PBEsol ΔSCF on r²SCAN geometries predicts that Bi_Si–Se_Si in diamond cubic Si (charge +1, atom: Se with 3 Si at 2.41 Å and 1 Bi at 3.21 Å, part of the defect) (remark: such values missed their lab check, which had only other elements; one k-point can split like atoms by about 0.3 eV; less sure, as charge may have moved towards the hole) has a Se 3d core-level shift with respect to Se_Si in the 0 charge state of 0.10 eV.
PBEsol ΔSCF on r²SCAN geometries predicts that C_As–Se_As in ZB GaAs (charge 0, atom: Se with 4 Ga at 2.54 to 2.69 Å, part of the defect) (remark: such values missed their lab check, which had only other elements; one k-point can split like atoms by about 0.3 eV) has a Se 3d core-level shift with respect to Se_As in the +1 charge state of -0.32 eV.
PBEsol ΔSCF on r²SCAN geometries gives P_Se–Re_W in 2H-WSe2 (2H polytype, at the measured lattice, charge 0, atom: Se with 1 Re at 2.51 Å, 2 W at 2.52 to 2.53 Å and 1 P at 3.22 Å, 2.5 Å from the defect) (remark: such values missed their lab check, which had only other elements) a Se 3d binding energy shift with respect to the pristine bulk of 0.16 eV.